DFT results

InGaZnO4 (R3m) with Nb on 6.25% of the Ga sites (7.7×10²⁰ cm⁻³), crystal with Ga and Zn in separate layers, periodic array of neutral dopants, at the undoped r2SCAN lattice, site symmetry m; r2SCAN meta-GGA (remark: not checked against measurements; another form is close in energy, and other methods may prefer it); mean NN distance d$_{NN}$ of Nb 1.984 Å; smallest interatomic separation between Nb and its nearest neighbors (NN) 1.886 Å; longest bond length around Nb 2.066 Å; Nb off-center displacement 0.09 Å; total spin moment per impurity 0.89 μB; mean nearest-neighbour distance at the substitution site in the pristine host 1.932 Å
2H-WSe2 (P63/mmc) with Nb on 12.5% of the W sites (2.0×10²¹ cm⁻³), bulk layered crystal, periodic array of neutral dopants, at the undoped r2SCAN+rVV10 lattice, site symmetry -6m2; r2SCAN+rVV10 (remark: not checked against measurements); mean NN distance d$_{NN}$ of Nb 2.562 Å; Nb off-center displacement 0.00 Å; mean nearest-neighbour distance at the substitution site in the pristine host 2.533 Å